DFT results

At the a collision-limit estimate on ωB97M-V//PBE0-D3(BJ) level, the gas-phase reaction BMe → B + Me (remark: not checked against measurements) shows an upper-bound log10 k(p→∞) at 200 °C, with k in s⁻¹ of -27.2, an upper-bound log10 k(p→∞) at 300 °C, with k in s⁻¹ of -19.6 and an upper-bound log10 k(p→∞) at 400 °C, with k in s⁻¹ of -14.2.
At the a collision-limit estimate on CCSD(T)//PBE0-D3(BJ) level, the gas-phase reaction MoOCl3 → MoCl3 + O (remark: not checked against measurements) shows an upper-bound log10 k(p→∞) at 200 °C, with k in s⁻¹ of -47.9, an upper-bound log10 k(p→∞) at 300 °C, with k in s⁻¹ of -36.6 and an upper-bound log10 k(p→∞) at 400 °C, with k in s⁻¹ of -28.7.
At the a collision-limit estimate on ωB97M-V//PBE0-D3(BJ) level, the gas-phase reaction Zr(NCO)4 → Zr(NCO)3 + NCO (remark: not checked against measurements) shows an upper-bound log10 k(p→∞) at 200 °C, with k in s⁻¹ of -35.1, an upper-bound log10 k(p→∞) at 300 °C, with k in s⁻¹ of -25.6 and an upper-bound log10 k(p→∞) at 400 °C, with k in s⁻¹ of -18.9.
According to a collision-limit estimate on ωB97M-V//PBE0-D3(BJ), the gas-phase reaction YF3 → YF2 + F (remark: not checked against measurements) has an upper-bound log10 k(p→∞) at 200 °C, with k in s⁻¹ of -54.9, an upper-bound log10 k(p→∞) at 300 °C, with k in s⁻¹ of -42.3 and an upper-bound log10 k(p→∞) at 400 °C, with k in s⁻¹ of -33.5.
According to a collision-limit estimate on ωB97M-V//PBE0-D3(BJ), the gas-phase reaction ZnMe(O2CH) → ZnMe + O2CH (remark: not checked against measurements) has an upper-bound log10 k(p→∞) at 200 °C, with k in s⁻¹ of -31.6, an upper-bound log10 k(p→∞) at 300 °C, with k in s⁻¹ of -22.9 and an upper-bound log10 k(p→∞) at 400 °C, with k in s⁻¹ of -16.7.
According to a collision-limit estimate on PBE0-D3(BJ), the gas-phase reaction Al(NMe2) → Al + NMe2 (remark: not checked against measurements) has an upper-bound log10 k(p→∞) at 200 °C, with k in s⁻¹ of -21.8, an upper-bound log10 k(p→∞) at 300 °C, with k in s⁻¹ of -15.0 and an upper-bound log10 k(p→∞) at 400 °C, with k in s⁻¹ of -10.3.
At the a collision-limit estimate on ωB97M(2)//PBE0-D3(BJ) level, the gas-phase reaction ZrCp(NH2)3 → ZrCp(NH2)2 + NH2 (remark: not checked against measurements) shows an upper-bound log10 k(p→∞) at 200 °C, with k in s⁻¹ of -25.1, an upper-bound log10 k(p→∞) at 300 °C, with k in s⁻¹ of -17.5 and an upper-bound log10 k(p→∞) at 400 °C, with k in s⁻¹ of -12.2.
According to a collision-limit estimate on r²SCAN-D4//PBE0-D3(BJ), the gas-phase reaction MoOBr3 → MoOBr2 + Br (remark: not checked against measurements) has an upper-bound log10 k(p→∞) at 200 °C, with k in s⁻¹ of -15.6, an upper-bound log10 k(p→∞) at 300 °C, with k in s⁻¹ of -10.0 and an upper-bound log10 k(p→∞) at 400 °C, with k in s⁻¹ of -6.1.